We ran HSE06 (partly with r2SCAN force constants) + T-matrix and Boltzmann transport on an O-for-C substitution (OC) in 4H-CSi (4H polytype, hexagonal (h) C site, neutral, O relaxed off the site, averaged over directions) (remark: the same calculation in r2SCAN missed its lab check; rough, as it's largely extrapolated to long waves; from a small supercell, whose images affect the defect strongly) and found that its lattice thermal conductivity at 300 K (1e21 defects/cm³) is 56.1 W/(m K).